Simulation summary

Q: What does r2SCAN+rVV10 give for SF6 adsorbed on Ir(111), with a quarter layer of O in fcc hollows (2×2) (coverage 0.98 per nm², intact)?
A: The shortest nonbonded distance from adsorbate F to surface Ir is 3.03 Å and the largest change in S-F bond length on adsorption is 0.012 Å.